RPBE on rescaled r²SCAN geometries gives a freestanding 2.87 nm thick membrane with (100) surface orientation, made of nickel silicide NiSi2 in Fm-3m, cubic (21 atomic planes, both outermost planes Si, [001] transport at 300 K) (remark: not checked against measurements) a ballistic electrical conductance per unit width with a rigid -0.2 eV shift of the Fermi level of 20.1 G₀/nm, a ballistic electrical conductance per unit width with a rigid -0.1 eV shift of the Fermi level of 20.5 G₀/nm, a ballistic electrical conductance per unit width with a rigid +0.1 eV shift of the Fermi level of 23.9 G₀/nm and a ballistic electrical conductance per unit width with a rigid +0.2 eV shift of the Fermi level of 23.8 G₀/nm. r²SCAN gives a Ga atom (bonded to 4 O; 3.37 Å from the defect) at an O vacancy (charge 0; the missing O was bonded to 2 In and 1 Zn; nearest metals In at 1.7 Å, In at 2.0 Å, Zn at 2.6 Å, Ga at 3.4 Å and Ga at 3.7 Å) in amorphous InGaZnO4 (remark: not checked against measurements; a learned potential made the glass; with the core hole its sign may differ) an initial-state Ga 1s binding energy relative to the average for gallium in the defect-free film of -0.12 eV and a Ga 1s binding energy shift without final-state effects, relative to the same atom in the absence of the defect of 0.14 eV. r²SCAN-D4//ωB97X-D3(BJ) predicts that gaseous SnCl4 (name: tin tetrachloride) (remark: not checked against measurements) has a vertical IE of 11.23 eV, an adiabatic ionization potential of 11.00 eV, a vertical EA of 1.37 eV, an adiabatic electron affinity (EA_a) of 2.59 eV and a vertical detachment energy (VDE) of the anion of 3.67 eV. r²SCAN+rVV10 predicts that vacancy-compensated Be-doped Pca2₁ ZrO2, Be on 3.12% of cation sites and vacancies on 1.56% of O sites ((001) thin film under -2% epitaxial strain, equal biaxial, one Zr31BeO63 SQS supercell, single-domain, Cartesian 1 along the longest lattice vector of the polar cell, 3 along +P with fluorite as the zero of polarization) (remark: not checked against measurements) has a piezoelectric tensor component e31 of -0.39 C/m2, a piezoelectric tensor component e32 of -2.75 C/m2, a piezoelectric tensor component e15 of 0.27 C/m2 and a piezoelectric tensor component e24 of 0.98 C/m2. r²SCAN with HSE06 band edges gives substitutional carbon on the oxygen site (C_{O}) in zircon-type HfSiO4 (remark: an unsure finite-size correction; the host's gap may be too narrow) a (+6/+4) level relative to the valence band maximum of 1.14 eV, a (+6/+4) level's depth below the conduction band minimum of 6.10 eV, a (+4/0) level relative to the valence band maximum of 2.63 eV and a (+4/0) level's depth below the conduction band minimum of 4.61 eV. one-shot HSE06 on r²SCAN+rVV10 orbitals and geometries gives a free-standing ZrO2 slab (parent phase: polar orthorhombic Pca21, orientation: (111), cation layers: 5) (clean slab with relaxed in-plane lattice vectors, areas from the initial (as-cut) cell, polar axis along [001]) (remark: not checked against measurements) an energy of the uncleaved crystal above the bulk monoclinic phase (space group P21/c) of 62.4 meV per cation. DD-RSH-CAM predicts that a chlorine interstitial (Cl_{i}) in trigonal Te in P3121, trigonal has a dNN(Cl–Te) at q = +1 of 2.56 Å and a dNN(Cl–Te) at q = -1 of 2.88 Å. r²SCAN-D4//ωB97X-D3(BJ) predicts that gaseous IrCp(OH2) (name: aqua(cyclopentadienyl)iridium) (remark: not checked against measurements) has a negative-ion vertical detachment energy (ion made up of loosely held fragments) of 1.72 eV.